Computed values

* tetragonal AgGaGeSe<sub>4</sub> [I-4, #82]: r²SCAN+rVV10 rms displacement along one axis at 298 K (Ag) 0.159 Å, rms displacement along one axis at 298 K (Ga) 0.114 Å, rms displacement along one axis at 298 K (Ge) 0.112 Å, rms displacement along one axis at 298 K (Se) 0.120 Å